At the HSE12s level, the (10-10) Ga2InRhSc4 surface in R-3m, #166 (4.1 Å film) shows a theoretical E_gap of 0.0 eV.

At the DFT (LDA) level, the (11-20) ordered AlP0.4Sb0.6 surface in R3m, #160 (8.3 Å film) shows a theoretical E_gap of 0.9 eV.